Relaxed structures from a DFT study of the gas-phase protolysis Pt(acac)2 + CH3CH(CH3)OH → Pt(CH3CH(CH3)O)(acac) + Hacac; Hacac: acetylacetone (enol), acac: acetylacetonate

They can include metastable forms and fragments. Learned potentials proposed many of the starting structures.

A free molecule (8 C, 14 H, 3 O and 1 Pt atoms, singlet), relaxed in ωB97X-D3(BJ):
26
pbc="F F F"
Pt 0.441 0.359 0.016
C 2.655 0.701 -0.507
H 3.657 0.707 -0.05
H 2.16 0.204 0.437
H 2.669 0.024 -1.372
C 2.156 2.128 -0.839
H 2.485 2.795 -0.013
C 2.739 2.639 -2.148
H 2.454 1.973 -2.978
H 2.34 3.642 -2.362
H 3.84 2.705 -2.1
O 0.756 2.067 -0.884
C -3.797 0.184 0.103
H -3.963 1.142 0.617
H -4.518 -0.559 0.468
H -3.958 0.357 -0.972
C -2.369 -0.249 0.322
O -1.513 0.601 -0.101
C -2.099 -1.477 0.938
H -2.958 -2.077 1.238
C -0.822 -2.007 1.207
C -0.701 -3.35 1.885
H -0.11 -4.024 1.245
H -1.678 -3.805 2.091
H -0.149 -3.226 2.829
O 0.286 -1.452 0.929

The reactants' complex (13 C, 22 H, 5 O and 1 Pt atoms, singlet), relaxed in ωB97X-D3(BJ):
41
pbc="F F F"
Pt -0.873 -0.725 0.41
C 2.133 -0.26 3.378
H 2.952 -0.904 3.722
H 2.54 0.668 2.946
H 1.506 0.027 4.236
C 1.272 -0.929 2.341
O 0.334 -0.186 1.894
C 1.536 -2.248 1.943
H 2.368 -2.752 2.433
C 0.823 -2.989 0.982
C 1.219 -4.417 0.702
H 1.455 -4.521 -0.368
H 2.08 -4.738 1.302
H 0.36 -5.073 0.912
O -0.16 -2.579 0.283
C -2.651 3.109 -0.037
H -3.088 3.228 0.967
H -3.332 3.533 -0.785
H -1.697 3.658 -0.044
C -2.368 1.649 -0.279
O -1.539 1.141 0.547
C -2.996 0.975 -1.339
H -3.687 1.555 -1.95
C -2.837 -0.382 -1.675
C -3.626 -0.961 -2.822
H -4.246 -1.79 -2.447
H -2.928 -1.383 -3.561
H -4.269 -0.215 -3.307
O -2.069 -1.221 -1.1
C 1.004 2.105 -1.667
H 1.459 1.958 -2.66
H 0.224 1.336 -1.535
H 0.525 3.096 -1.647
C 2.056 1.998 -0.565
H 2.84 2.752 -0.754
C 2.707 0.616 -0.534
H 3.437 0.55 0.288
H 3.23 0.408 -1.481
H 1.946 -0.169 -0.39
O 1.524 2.36 0.708
H 0.838 1.722 0.953
